Simulation summary

[HISS+SOC] Mg2CoAl3 intermetallic (#194): electronic density of states near the Fermi level (within about 0.4 eV) = 0.341 states/eV per atom
[DFT (PBEsol)] RbK4CuO2Te (P4/mmm): VRH shear modulus G = 11.13 GPa, VRH Young's modulus = 28.96 GPa, C11 = 44.09 GPa, C12 = 10.63 GPa, C13 = 14.55 GPa
[DFT (LDA)] cesium gold arsenide (Cs2AuAs) (#63), +1.5% biaxial strain parallel to (001) (remark: doubtful: it relaxed to a cell whose proportions differ from the given one's by over 8%): volume per atom = 32.5 A^3/atom
[r2SCAN0] ordered Si0.5Ge0.5 (#156): theoretical bandgap = 1.75 eV; vs lab value: Si0.5Ge0.5 (alloy, amorphous): optical gap = 1.45 eV (film, hydrogenated a-Si,Ge:H, about 50 at.% Ge, glow discharge, Tauc plot)
[SCAN+rVV10] ordered Al0.75Ga0.25O (#1): volume per atom = 14.7 A^3/atom
[DFT (PBEsol)] ScNbO4 (C2/m): VRH shear modulus G = 51.72 GPa, VRH Young's modulus = 140.4 GPa, Voigt-Reuss-Hill Poisson ratio ν_VRH = 0.357, polycrystalline longitudinal sound velocity = 7.527 km/s, transverse acoustic velocity vT in polycrystalline form = 3.544 km/s
[WC] BaSrInAsO6 (#216): theoretical Eg (direct) = 0.258 eV
[AM05] ordered InGa0.5Al0.5Sb0.5As2.5 (#8), +1.5% [001] uniaxial strain: theoretical bandgap = 0.26 eV